amorphous SiO2 with 4.1×10¹⁴ OH/cm², H2 adsorbed on a full inhibitor layer of CF3COOH (bound by CF3COOH + OH* → C2O2F3* + H2O; 3.4 per nm²), surface cell area 1.45 nm² / r2SCAN+rVV10 (remark: one patch of a glass that a learned potential made; the slab has a lower form) / shortest distance from the molecule's H to the surface's O: 2.82 Å / net Bader charge of the adsorbed molecule: 0.01 e